Simulation summary

According to DFT (PBEsol), CaPtGe (#14) has a lowest Γ-point phonon frequency excluding acoustic modes (imaginary reported as negative) of 51.00 cm⁻¹. At the DFT-LDA level, S substituting for Se (next to 3 Mg and 3 Sc) in MgScSe2 (#164) (1 of 18 replaced) shows an average DOS within approximately ±0.4 eV of the Fermi level of 0.382 states/eV per atom. According to r2SCAN meta-GGA, Zr3HfTi2Ge2P (#38) has a formation energy from the elements of -0.98 eV per atom. At the r2SCAN+D3(BJ) level, a neutral vacant In site (site 2 of 4) in In4AlP4Sb (#8) (supercell of 30 atoms) (remark: doubtful: the moment doesn't fit the electron count, so bands are partly filled on this k-mesh) shows a M_tot per cell of 1.444 Bohr magnetons and a largest atomic spin magnetic moment of 0.250 Bohr magnetons.